formula; symmetry; case; method; calculated band gap [eV]
GdSc2ZnN; P4/mmm; pressure: 2.5 GPa; PBEsol+SOC; 0.00
Al2NbW5; Cmmm; -; hybrid DFT (HSE06); 0.00